DFT results

* As dangling bond (backed by two Ga) with added SH near the interface of Al2O3 on As-terminated GaAs(001), d = 0.7 Å into GaAs, interface 1: upper As-term. GaAs(001)/Al2O3: HISS (remark: one site in one model; one charge is only metastable; a lower structure may be missing; the passivant also bonds to other atoms; the passivant doesn't stay bonded at the defect; the defect moves or rebonds away from this site; the same calculation in HSE06 missed its lab check) transition level above valence band of GaAs (+2/0) -0.21 eV
* Ga vacancy near the HfO2/GaAs(110) interface, in GaAs, 3.3 Å off interface 2, lower face (110) of GaAs against HfO2, bonded to 4 As: HISS (remark: one site in one model; the defect moves or rebonds away from this site; not converged with the cell's size; the same calculation in HSE06 missed its lab check) transition level above valence band of GaAs (+3/+1) 0.33 eV